With LDA, we obtain for Nb2LiNaO6 (space group R3, No. 146) (-1.5% uniaxial strain along [0001]) a hole eff. mass (directional harmonic avg.) of 2.857 m_e. Calculations on GeYSbS4 (space group I-4m2) with PBE yield a ρ of 4.108 g/cm3, an average distance from each atom to its closest neighbor of 2.726 Å, a unit-cell parameter a of 5.505 Å, a cell parameter along the c axis of 10.98 Å and a mean distance between the yttrium site and the 6 closest atoms of 2.741 Å. With revPBE, we obtain for Fe2Mn (space group C2/m, No. 12) (-2.25% uniaxial strain along [100]) (remark: doubtful) a density of states N(E) averaged over approximately E_F ± 0.4 eV of 1.071 states/eV per atom and a maximum spin magnetic moment on a single atom of 1.453 Bohr magnetons. With PET-OMat-S (machine-learned potential), we obtain for HgMgS2 (space group P4/mmm, No. 123) a bulk modulus K of 69 GPa. Calculations on Al2Ga2NSb3 (space group Pm, No. 6) with MACE-MPA-0 (machine-learned potential) yield a minimum optical phonon frequency ω_min at the Γ point (imaginary modes negative) of -85.27 cm^-1. Calculations on AlGa3P4 (space group Cm, No. 8) (+2% biaxial strain in the (010) plane) with r2SCAN yield a theoretical E_g (direct) of 1.991 eV. With PBEsol, we obtain for Na2FBr (space group R-3m, No. 166) a static relative permittivity of 8.8. Calculations on spinel CaY2S4 with PBE (remark: doubtful) yield a formation enthalpy of -2.09 eV per atom. Calculations on ferroelectric NaNO2 (-1.2% biaxial strain in the (100) plane) with PBE+D4 yield a strain energy of 0.813 meV per atom and a mean in-plane stress σ_∥ (positive = tensile) of -0.801 GPa. With MACE-MPA-0 (machine-learned potential), we obtain for Ti3V3C4 (space group P3m1) (remark: without LO-TO splitting) a top zone-centre optical mode of 642 cm^-1. Calculations on TaCu5 (space group P6322) with r2SCAN yield a mean atomic volume of 12.7 Å³/atom. Calculations on Ni3Zr2Hf (space group Amm2, No. 38) with BLYP (remark: doubtful: it includes the strain energy of another functional's geometry) yield a formation enthalpy of -0.53 eV per atom. Calculations on luzonite-type GaIn3As4 (space group P-43m, No. 215) with MACE-MPA-0 (machine-learned potential) yield a mean atomic volume of 28.2 Å³/atom. Calculations on VTi2WSi4 (space group Pmm2, No. 25) with AM05 yield a density of states N(E) averaged over approximately E_F ± 0.2 eV of 0.514 states/eV per atom. With PBEsol, we obtain for ZnSnO2 (space group I4mm) an elastic constant C11 of 120.3 GPa, an elastic constant C12 of 122.2 GPa, an elastic constant C13 of 53.59 GPa, an elastic constant C33 of 155.8 GPa and an elastic constant C44 of 23.70 GPa. With PBEsol, we obtain for TiHfN (space group Cmmm, No. 65) (-1% biaxial strain in the (100) plane) a density of states N(E) averaged over approximately E_F ± 0.2 eV of 0.447 states/eV per atom, a strain energy of 4.804 meV per atom and a mean in-plane stress σ_∥ (positive = tensile) of -5.292 GPa.